Calculated properties

transition-state theory on HSE06-D3(BJ)//r2SCAN+rVV10 run on a-GaF3, ligand transfer F* + SiCl2(CH3)2 → Cl* + SiFCl(CH3)2, which hands Cl to a top Ga atom (originally bonded to 5 F), 1.39 nm² cell (remark: r2SCAN+rVV10 missed its lab check on barriers; one site of one small amorphous model) finished: log10 of the reaction rate per free site (s⁻¹) from the gas at 1 Torr and 150 °C = 2.3, log10 of the reaction rate per free site (s⁻¹) from the gas at 1 Torr and 250 °C = 1.9, log10 of the reaction rate per free site (s⁻¹) from the gas at 1 Torr and 350 °C = 1.6, log10(k/s⁻¹) from the adsorbed state at 150 °C = 8.7, log10(k/s⁻¹) from the adsorbed state at 250 °C = 9.4, log10(k/s⁻¹) from the adsorbed state at 350 °C = 9.8
rev-vdW-DF2 run on Al(N(CH3)2)Cp adsorbed on Al-terminated D023-ZrAl3(110) finished: net Bader charge of the adsorbate = -0.70 e, ΔΦ (after minus before adsorption) at one adsorbate per 1.47 nm² = -0.62 eV, highest harmonic wavenumber of the adsorbate = 3140 1/cm
HSE run on ZB AsGa, antisite gallium on the arsenic sublattice complexed with interstitial lithium, in its lowest form at each charge finished: formation energy change ΔE_form of the defect in charge state 0 for a -1.5% hydrostatic change in cell volume = 79 meV, formation energy change ΔE_form of the defect in charge state 0 for a +1.5% hydrostatic change in cell volume = -79 meV, ΔEf at -2% biaxial strain in the (001) plane, lowest-energy defect orientation, q = 0 = 64 meV, ΔEf at +2% biaxial strain in the (001) plane, lowest-energy defect orientation, q = 0 = -164 meV, E_form(ε = -1%) − E_form(ε = 0), uniaxial σ ∥ [110], q = 0, lowest-energy orientation = -16 meV, E_form(ε = +1%) − E_form(ε = 0), uniaxial σ ∥ [110], q = 0, lowest-energy orientation = -51 meV
r²SCAN run on non-crystalline In-Ga oxide of metal composition In:Ga = 1:2, Ga atom (bonded to 4 O; 3.59 Å from the defect) at interstitial H (charge -1; as H on metal; nearest metals In at 1.7 Å, In at 2.3 Å, Ga at 3.0 Å, In at 3.1 Å and Ga at 3.1 Å) (remark: such values missed their lab check; a learned potential made the glass; usually not the lowest form at this charge) finished: nuclear quadrupole coupling constant C_Q of ⁷¹Ga = 15.5 MHz, electric field gradient asymmetry parameter = 0.63
B3LYP-D4/C-PCM run on Si(CH3)2(OH)-OSi(OH)3 (cluster model of a low-k organosilicate) undergoing aqueous Si-O bond cleavage by HO2⁻ that retains its O-O bond, 3 further explicit waters, etchant at 1 mol/L, associative path (remark: this method missed its lab check) finished: Gibbs free energy increase at 25 °C between the two points that define the ωB97M-V barrier = 81.9 kJ mol⁻¹
r2SCAN+rVV10 on rev-vdW-DF2 geometries run on bare tetragonal SrTiO3(001), SrO-ended, ordered monolayer of the sulfonic acid C18H38O3S (R-SO3H → RSO3* + H*, R = octadecyl, H* on a surface anion), 3.3 molecules per nm², 1 per cell (remark: this kind of calculation missed its lab check; such changes were mostly too negative) finished: change in work function after coating, taken as the vacuum-level step with band bending neglected = 1.34 eV
harmonic transition-state theory on r2SCAN+rVV10//rev-vdW-DF2 run on dissociation of adsorbed Si3H8 into adsorbed SiH3SiH2 and SiH3 on the Ni/Si-terminated NiSi(111) surface bearing 2.6 PF3 per nm², 1.16 nm² cell (remark: the same calculation in rev-vdW-DF2 missed its lab check on clean surfaces' barriers; the layer rearranges into a higher form than its reference, and a lower one may exist; a lower path, on which other bonds change too, may exist) finished: log₁₀(k_−1/s⁻¹), reverse step, per site with θ = 1 for each reacting adsorbate, T = 300 °C = -9.4, base-10 logarithm of the reaction probability per incident gas molecule at 300 °C, if not blocked by the layer = -9.5
PBEsol ΔSCF on r2SCAN+rVV10 geometries run on pristine Ru(0001), C atom (bonded to 3 H and C; one of 9 alike) of intact adsorbed Ta(NtBu)(NEt2)3, coverage 0.63 per nm² (remark: not checked against measurements; a charge-transfer final state, so the main line may lie higher) finished: core-level C 1s binding-energy shift (relative to C bonded to 3 H and C in gaseous Ta(NtBu)(NEt2)3, a mean over 9 such atoms, after adding the adsorbate-free surface's work function) = 0.32 eV